First-principles data

| crystal | symmetry | theory | position of the reflectivity dip [nm] | reflectivity at the dip [%] |
|---|---|---|---|---|
| Ir6 Mg1 Zr5 | Immm | r2SCAN | 440 | 46 |
| Co1 Ge1 Ru1 Ti1 | F-43m | r2SCAN | 630 | 42 |